DFT results

We ran SevenNet-0 (machine-learned potential) on V$_{2}$CGe [C2/m] (remark: doubtful) and found that its lowest optical phonon at the zone centre (negative if imaginary) is 115.0 cm⁻¹.
We ran PBEsol on clinosafflorite (cobalt diarsenide) (+1% uniaxial strain along [010]) (remark: doubtful: the gap is so narrow that the bands may be crossed or inverted) and found that its computed smallest direct gap is 0.267 eV. In experiments on unstrained CoAs2 (P21/c), the band gap is 0.35 eV (thermal gap, approximate).
We ran rSCAN on LaCo$_{2}$Al [R-3m] (on the lattice of LaPd2Al) and found that its density of states within about 0.2 eV of the Fermi level is 0.696 states/eV per atom, its mean Fermi velocity is 3.342 10⁵ m/s, its spin polarisation near the Fermi level is -15.01 % and its largest spin moment on one atom is 1.656 μB.
We ran DD-RSH-CAM on NaAg$_{4}$Br$_{5}$ [I4/mmm] and found that its computed smallest direct gap is 4.602 eV.
When Mo$_{4}$Rh$_{3}$Pt [Cmm2] is calculated with PBEsol (remark: without LO-TO splitting), the top optical phonon is 250 cm⁻¹.
When Cs$_{2}$GaScO$_{4}$ [P2/m] is calculated with HSE06 (remark: without LO-TO splitting), the top optical phonon is 531 cm⁻¹.
We ran HSE06 on LaYAgZn [P4mm] and found that its computed band gap is 0.00 eV.
When TaWMo$_{2}$P$_{4}$ [Fmm2] is calculated with PET-OMat-S (machine-learned potential), the shear modulus (Hill average) is 134.9 GPa, the Young's modulus (Hill average) is 332.8 GPa, the Poisson's ratio (Hill average) is 0.233, the longitudinal speed of sound in a polycrystal is 6.394 km/s, the transverse speed of sound in a polycrystal is 3.771 km/s and the elastic Debye temperature is 505.7 K.
We ran HSE06 on aluminum thiophosphate [I-4] (+1.5% biaxial strain in the (001) plane, other dimensions held) and found that its computed smallest direct gap is 3.852 eV.
When Ga$_{3}$AlP$_{3}$N [Pm] is calculated with MACE-MPA-0 (machine-learned potential), the energy of formation is -0.43 eV per atom.
We ran r2SCAN on Sc$_{2}$IrPd [Cmmm] and found that its lattice constant a is 4.499 Å, its lattice constant b is 4.502 Å, its lattice constant c is 6.795 Å, its density is 9.375 g/cm³, its mean distance to the nearest neighbour is 2.804 Å and its mean distance from Pd to its 14 nearest neighbours is 3.023 Å.
We ran PBEsol on Li$_{4}$NCl [R-3m] (-0.5% biaxial strain in the (0001) plane) and found that its volume is 12.2 Å³ per atom.
When LuTaS$_{4}$ [C2/c] (+0.5% uniaxial strain along [001]) is calculated with r2SCAN (remark: without LO-TO splitting), the top optical phonon is 439 cm⁻¹.
When BaMgAu2Al2 [P-3m1] is calculated with HSE06, the density of states within about 0.2 eV of the Fermi level is 0.359 states/eV per atom.
When TaW$_{2}$B$_{6}$ [R-3m] (-0.5% uniaxial strain along [11-20]) is calculated with r2SCAN (remark: without LO-TO splitting), the top optical phonon is 908 cm⁻¹.
We ran PBEsol on RbRhS$_{2}$ [R3m] and found that its hole mass (harmonic mean over directions) is 1.238 m_e, its shear modulus (Hill average) is 36.87 GPa, its Young's modulus (Hill average) is 94.37 GPa, its elastic constant C11 is 138.9 GPa and its elastic constant C12 is 54.35 GPa.